Computed values

Cu7O4(TeO4)2(SO4)2 [P-1] by r²SCAN -> Cu 3d PDOS at EF (states/eV/Cu atom) 0.27, Te 5s PDOS at EF (states/eV/Te atom) 0.019, Te 5p PDOS at EF (states/eV/Te atom) 0.060, S 3p PDOS at EF (states/eV/S atom) 0.003, O 2p PDOS at EF (states/eV/O atom) 0.18
MgAgSn [I4/mmm] by r²SCAN -> Ag 4d PDOS at EF (states/eV/Ag atom) 0.026, Sn 5s PDOS at EF (states/eV/Sn atom) 0.086, Sn 5p PDOS at EF (states/eV/Sn atom) 0.42
Ti2AuN MAX phase by r²SCAN -> Ti 3d PDOS at EF (states/eV/Ti atom) 0.55, Au 5d PDOS at EF (states/eV/Au atom) 0.13, N 2p PDOS at EF (states/eV/N atom) 0.038
ScNbRu2 [P4/mmm] by r²SCAN -> Sc 3d PDOS at EF (states/eV/Sc atom) 0.14, Nb 4d PDOS at EF (states/eV/Nb atom) 0.34, Ru 4d PDOS at EF (states/eV/Ru atom) 0.16